Calculated properties

harmonic transition-state theory on rev-vdW-DF2 gives the reaction Ru(C2H5)Cp(CO)2* + H* → RuCp(CO)2* + C2H6* on Ru(0001) precovered with 10.1 H per nm² (simulation cell of 1.59 nm² in the surface plane) (remark: this method missed its lab check on clean surfaces' barriers; the barrier may be too high, as the path starts above the reactants' lowest state; the search may have missed a lower arrangement of the layer; may be too fast, as any rise to the separated fragments isn't counted) a log10 of the forward rate constant in s⁻¹ (200 °C, per site at unit coverages) of 1.2, a log10 of the forward rate constant in s⁻¹ (300 °C, per site at unit coverages) of 3.3 and a log10 of the forward rate constant in s⁻¹ (400 °C, per site at unit coverages) of 4.8.